First-principles data

Compound	Space group	Case	Theory	Remark	Electron affinity [eV]
NbPo2H	#160	sheet, N = 2 layers	rVV10	-	3.78
Li2CN2	#139	(100)-oriented surface, slab thickness = 5.5 Å	PBEsol	-	1.46
Sn2STe	Pmc21	(010) surface, 9.2 Å film	HSE06	-	4.00
In5N2AsSb2	#8	(010)-oriented surface, slab thickness = 8.0 Å	N12	-	4.00
InGa2Al3P6	#5	(100)-oriented surface, slab thickness = 17.6 Å	PBEsol	-	4.47
GeBiTe3	#162	sheet, N = 4 layers	r²SCAN+D3(BJ)	-	4.33
Pt2S3Se	Cm	sheet, 1 layer	r²SCAN+D3(BJ)	doubtful	4.76
Ga3SeS2	#8	sheet, N = 2 layers	TM	doubtful	3.57